| Crystal | Space group | System | Method | Remark | Result |
|---|---|---|---|---|---|
| Sr7In3O2 | P2/m | Bi substituting for In (next to 2 In and 10 Sr), 1 in 6 | vdW-DF | doubtful: it includes the strain energy of another functional's geometry | energy of substitution -0.81 eV |
| Ga7P3AsSb3 | Cm | neutral O interstitial, 42-atom cell, from the pure elements | r²SCAN+D3(BJ) | - | formation energy E_f -2.11 eV |
| TaMo3Se4Te4 | P1 | Te_Se^{0} defect (site 2 of 4), 24-atom supercell | r²SCAN+rVV10 | - | mean outward relaxation of the nearest neighbours around the defect 0.117 angstrom; maximum host-atom displacement 0.127 angstrom |
| Ca2CrTaO6 | C2/m | Ti_Cr defect, sublattice concentration 1/4 | N12 | not the ground state; doubtful: the run may have ended in a false, metastable or unconverged electronic or spin state | net spin magnetization integrated over the cell 7.998 μ_B |
| Zr2AlSi2 | - | thin (100)-oriented layer, approximately 8 Å thick, indexed in the ordered unit cell, with Ga on the outermost Al sites | HSE06 hybrid DFT | - | computed energy gap 0.00 eV |
| La3In2Ga | P-3m1 | (10-10) slab, 14.1-Å-thick slab | HSE06 hybrid DFT | - | DOS near EF (about ±0.2 eV) 0.386 states/eV per atom |
| Ti3VWC5 | R3m | v_Ti^{0} defect (site 3 of 3), supercell size: 40 atoms, reference: pure elements | SevenNet-0 (machine-learned potential) | - | formation energy E_f 6.40 eV |
| LaRh6Ge4 | P-6m2 | - | HISS | - | DOS near EF (about ±0.4 eV) 0.283 states/eV per atom |
| PbSnSe2 | - | Se_Pb^{0} defect in a sheet, 36-atom supercell | r²SCAN+rVV10 | doubtful | electron affinity (EA) 5.06 eV |
| SnSb2Te4 | R-3m | Al_Sn defect, sublattice concentration 1/4 | r²SCAN+rVV10 | - | computed gap between the highest occupied and lowest unoccupied levels 0.000 eV |
| Mo5Pt4 | I4/mmm | (110) surface, 17.7 Å film | optPBE-vdW | - | DOS near EF (about ±0.2 eV) 0.922 states/eV per atom |
| Co4Ni5Pt | Amm2 | - | DFT (PBEsol) | doubtful: it relaxed to a cell whose proportions differ from the given one's by over 8% | DOS near EF (about ±0.4 eV) 1.163 states/eV per atom; degree of spin polarisation around EF -62.83 %; arithmetic mean of the Voigt and Reuss shear moduli 118.0 GPa; VRH-averaged elastic modulus E 303.8 GPa; maximum local spin moment 1.753 μ_B; ΔH_mix relative to Co2Pt3 (I4/mmm) and Co2Ni3 (I4/mmm) -1.980 meV per atom |